First-principles data

Cd2ZrTiO4S2 (space group I4mm); LDA; hole mass (harmonic mean over directions) 1.025 m_e
LaInSeTe (space group R3m); PBE; hole mass (harmonic mean over directions) 0.263 m_e; shear modulus (Hill average) 17.54 GPa; Young's modulus (Hill average) 44.31 GPa; elastic constant C11 56.60 GPa; elastic constant C12 17.61 GPa
BiSb5Se3Te6, 2D form, uniaxial strain of +1.5% parallel to the shortest primitive vector; PBEsol (remark: doubtful); hole mass (harmonic mean over directions) 0.412 m_e
CsCNS (space group Pnma); PBE+D3(BJ); hole mass (harmonic mean over directions) 4.256 m_e
rock-salt CsF (space group Fm-3m); PW91; hole mass (harmonic mean over directions) 1.842 m_e
TlO4Cl (space group F-43m), -1.5% biaxial strain in the (001) plane; PBE (remark: doubtful); hole mass (harmonic mean over directions) 3.373 m_e
Ag2TaNbO6 (space group R-3); PBE; hole mass (harmonic mean over directions) 1.903 m_e
BaTiO3 (space group Amm2), -2.4% isotropic strain within the (001) plane; LDA; hole mass (harmonic mean over directions) 1.226 m_e
HgZnC2O6 (space group R-3); revPBE; hole mass (harmonic mean over directions) 1.892 m_e
MgSn5O6 (space group P4mm), +0.8% isotropic strain within the (001) plane; PBE+D3(BJ); hole mass (harmonic mean over directions) 1.505 m_e; energy relative to the unstrained cell 1.023 meV/atom; mean in-plane stress, positive in tension 1.304 GPa
cubic SrHfO3 (space group Pm-3m), external pressure of 3 GPa; rSCAN (remark: doubtful); hole mass (harmonic mean over directions) 1.232 m_e
ordered Mg0.25Hg0.25Zn0.5Te (space group P-4m2); PBE+D3(BJ); hole mass (harmonic mean over directions) 0.185 m_e
PbZrO3 (space group P4mm); r2SCAN; hole mass (harmonic mean over directions) 0.606 m_e
KLaHfTiO6 (space group F-43m), external pressure of 12 GPa; r2SCAN+rVV10 (remark: doubtful); hole mass (harmonic mean over directions) 1.257 m_e
ordered Hf0.25Zr0.75O2 (space group Amm2), +1% isotropic strain within the (010) plane; PBEsol; hole mass (harmonic mean over directions) 1.204 m_e; energy relative to the unstrained cell 1.703 meV/atom; mean in-plane stress, positive in tension 2.791 GPa
Au2O3 (space group Fdd2), [001] axis strained by +2.4%, remaining dimensions unchanged; AM05; hole mass (harmonic mean over directions) 2.305 m_e; energy relative to the unstrained cell 2.015 meV/atom; uniaxial stress, positive in tension 1.946 GPa
Cs2PbSnBr6 (space group Fm-3m), [001] axis strained by +1.6%, remaining dimensions unchanged; PBEsol; hole mass (harmonic mean over directions) 0.083 m_e; energy relative to the unstrained cell 1.513 meV/atom; uniaxial stress, positive in tension 0.780 GPa
ordered Ga0.2Al0.8Sb (space group I-4); RPBE; hole mass (harmonic mean over directions) 0.143 m_e
InScSe3 (space group R-3c); PBE; hole mass (harmonic mean over directions) 0.330 m_e
LiAsO3 (space group R-3c), +0.5% biaxial strain in the (0001) plane; PBEsol (remark: doubtful); hole mass (harmonic mean over directions) 1.401 m_e
ordered Sn0.5Ge0.5Se (space group Pmn2_1); LDA; hole mass (harmonic mean over directions) 0.190 m_e
GaAlS3 (space group Cc), -1.5% isotropic strain within the (001) plane; GLLB-SC (remark: doubtful); hole mass (harmonic mean over directions) 1.081 m_e
ordered InGa0.5Al0.5S3 (space group Cm), under biaxial strain of +3% in the (010) plane, other dimensions fixed; PBEsol; hole mass (harmonic mean over directions) 0.724 m_e; energy relative to the unstrained cell 8.348 meV/atom; mean in-plane stress, positive in tension 2.101 GPa
α-CaF2, -0.5% isotropic strain within the (111) plane; PBE; hole mass (harmonic mean over directions) 1.842 m_e; energy relative to the unstrained cell 0.267 meV/atom; mean in-plane stress, positive in tension -0.615 GPa
Hf3Si3N8 (space group R3); LDA; hole mass (harmonic mean over directions) 1.842 m_e
CaAl2HfO6 (space group P4/mmm); LDA; hole mass (harmonic mean over directions) 0.766 m_e
Cd5HgSe5Te (space group P3m1); LAK; hole mass (harmonic mean over directions) 0.270 m_e
ScInGaN3 (space group P3m1), -2.4% isotropic strain within the (10-10) plane; AM05 (remark: doubtful); hole mass (harmonic mean over directions) 0.665 m_e
ordered BaZr0.5Ti0.5O3 (space group P4/mmm), under biaxial strain of -2.25% in the (001) plane, other dimensions fixed; optB88-vdW (remark: doubtful); hole mass (harmonic mean over directions) 1.236 m_e
TiSi2O6 (space group C2), -0.5% biaxial strain in the (100) plane; PBEsol; hole mass (harmonic mean over directions) 2.772 m_e; energy relative to the unstrained cell 0.268 meV/atom; mean in-plane stress, positive in tension -0.202 GPa
ordered Cd0.5Zn0.5Se (space group P-4m2), +2% isotropic strain within the (001) plane; r2SCAN; hole mass (harmonic mean over directions) 0.264 m_e; energy relative to the unstrained cell 3.133 meV/atom; mean in-plane stress, positive in tension 1.103 GPa
ordered Sn0.5Si0.5C (space group P3m1); r2SCAN; hole mass (harmonic mean over directions) 0.459 m_e